Calculated properties

crystal & symmetry & case & method & electronic DOS in a window of about ±0.4 eV centered on the Fermi energy [states/eV per atom] \\
\hline
MoWNbTa & Cmmm & - & DFT (r2SCAN) & 0.707 \\
Bi2In4SeS7 & Cm & - & DFT (LDA) & 0.256 \\
Al7Ni5Rh2 & P2/m & neutral V_{Al} (site 2 of 4), periodic cell with 28 atoms & hybrid DFT (HSE06) & 0.330 \\
Ag2Pd2Sr7 & Imm2 & neutral V_{Ag} (7-fold site), periodic cell with 33 atoms & HSE03 & 0.561 \\